Calculated properties

r²SCAN gives a platinum substitutional on zirconium (Pt(Zr)) in HfZrO4 in P2_1 (chemically ordered alloy) (remark: this charge state isn't settled) a net atomic charge of Pt from Bader analysis, defect charge state +4 of 1.94 e.